DFT results

Crystal, Case, Functional, Remark, Energy of substitution [eV]
NaCl-type YP, "Y-site Ba (Ba_Y), 1-in-16 replacement", GGA-PBE, doubtful: it includes the strain energy of another functional's geometry, 2.83